Experimentally, Ta2Al3 (phase not stated) has a formation enthalpy of -94.6 kJ/mol (298 K, Knudsen effusion mass spectrometry). Calculations on monoclinic Ta₂Al₃ [C2/m] with BEEF-vdW (remark: doubtful: it includes the strain energy of another functional's geometry) yield an energy of formation of -0.2 eV per atom.

Calculations on tetragonal NaCuBi₂O₂Se₂ [P4̄m2] with LAK yield an energy of formation of -0.9 eV per atom.